YbCd (Pm-3m): theory against experiment

Lattice constant a. Calculations give 3.743 Å with DFT-r2SCAN. Experiment gives 3.809 Å (CsCl type, 298 K).